Crystal  Symmetry  System  Functional  Remark  Result
wurtzite ZnO  P63mc  Sb on Zn's site, charge +3, no free-carrier scattering, averaged over directions  r2SCAN + T-matrix and Boltzmann transport  this method missed its lab check on dopants that give free carriers; the defect's scattering is probably a little low; the change in the bonds probably reaches beyond the atoms calculated  critical defect concentration for a 10% drop in κ_L at 300 K 5.7e+18 cm^-3; critical defect concentration for a 50% drop in κ_L at 300 K 8.8e+19 cm^-3
gas-phase dissociative electron attachment e⁻ + RhCp(CO)(PF3) → RhCp(CO)⁻ + PF3  -  -  r2SCAN-D4//ωB97X-D3(BJ)  not checked against measurements  thermodynamic threshold energy at 0 K 0.93 eV
SnO₂ (P42/mnm) heavily doped with Se to 1.1×10²¹ cm⁻³ (2.08% substitution of O)  -  periodic array of neutral dopants, at the undoped r2SCAN lattice, site symmetry m, no spin-orbit coupling  LAK on r2SCAN geometries  not checked against measurements; another form is close in energy, and other methods may prefer it  electron–dopant scattering potential (rms matrix element × cell volume) for states 0.65 Å⁻¹ apart and 1.50 eV from the band edge 38 eV Å³
vapor-phase conversion of RhCl(CO)₂ into RhH(OH)Cl(CO)₂ via H₂O oxidative addition  -  -  transition-state theory with Eckart tunneling on r2SCAN-D4//ωB97X-D3(BJ)  the same calculation in ωB97M-V missed its lab check on rates; may be far slower at low pressure  log10 k at 100 °C (high-pressure limit, k in cm³ molecule⁻¹ s⁻¹) -19.9; log10 k at 200 °C (high-pressure limit, k in cm³ molecule⁻¹ s⁻¹) -18.6; log10 k at 300 °C (high-pressure limit, k in cm³ molecule⁻¹ s⁻¹) -17.7; log10 k at 400 °C (high-pressure limit, k in cm³ molecule⁻¹ s⁻¹) -17.0
(111) face of bare copper  -  ordered monolayer of the sulfonic acid C12H26O3S (R-SO3H → RSO3* + ½ H2, R = dodecyl), packing density 5.21 molecules/nm², 2 per supercell  rev-vdW-DF2  this kind of calculation missed its lab check; such changes were mostly too negative  Φ_coated − Φ_uncoated -0.56 eV
Ir(111) surface under thermal ALD of Ir with Ir(CH₂CHCH₂)₃, NH₃ and H₂ supplied in turn  -  doses: 10 Pa for 2 s then 100 Pa for 10 s then 100 Pa for 10 s, with 5 s purges  a mean-field microkinetic model on r2SCAN+rVV10//rev-vdW-DF2 (worse than guessing on published processes)  this model missed its lab check; the precursor already loosens a ligand as it lands; the model has no sink for the precursor's carbon, so any that stays limits growth  lower limit of the ALD temperature window (scanned from 50 to 400 °C) 100 °C
FeSi-type PdAl  -  r²SCAN geometry  r2SCAN + spin-orbit coupling  -  G/A (ballistic) across (001) 0.402 ×10¹⁵ S/m²; G/A (ballistic) across (110) 0.394 ×10¹⁵ S/m²; G/A (ballistic) across (111) 0.406 ×10¹⁵ S/m²
amorphous In-Ga-Zn-O (In:Ga:Zn = 4:2:3)  -  Zn atom (bonded to 4 O; to 5 O without the defect; 3.41 Å from the defect) at an O vacancy (charge +2; the missing O was bonded to 2 In and 1 Zn; nearest metals Zn at 2.0 Å, In at 2.4 Å, In at 2.6 Å, In at 3.1 Å and Zn at 3.1 Å)  DFT (r2SCAN)  not checked against measurements; a learned potential made the glass; without the cell's charged background, about 0.2 eV higher per unit of positive charge; with the core hole its sign may differ  Zn 1s XPS binding energy shift (initial-state approximation) referenced to the mean of all Zn sites in the defect-free film 0.50 eV; initial-state Zn 1s core-level binding energy shift relative to the same atom in the defect-free structure 0.11 eV